DFT results

low-density amorphous InGaZnO₄ (4.75 g/cm³), Ga atom (bonded to 4 O; 3.83 Å from the defect) at interstitial H (charge -1; as H on metal; nearest metals In at 1.7 Å, Zn at 2.8 Å, Ga at 3.6 Å and Ga at 3.8 Å) / r2SCAN meta-GGA (remark: not checked against measurements; a learned potential made the glass; usually not the lowest form at this charge; without the cell's charged background, about 0.2 eV higher per unit of positive charge; with the core hole its sign may differ) / initial-state gallium 1s core-electron binding energy minus its mean value in the film without defects -0.05 eV / Ga 1s binding energy shift in the initial-state approximation, relative to the same atom without the defect -0.04 eV